## amorphous InGaZnO4 with a low mass density of 5.53 g cm⁻³, In atom (bonded to 6 O; 3.66 Å from the defect) at interstitial H (charge -1; as H on metal; nearest metals Ga at 1.6 Å, Zn at 2.0 Å, Ga at 2.6 Å, Zn at 3.1 Å and In at 3.2 Å)
LAK on r2SCAN geometries results
remark: such values missed their lab check, which had only other elements; a learned potential made the glass; usually not the lowest form at this charge
¹¹⁵In NMR quadrupolar coupling parameter C_Q: -168 MHz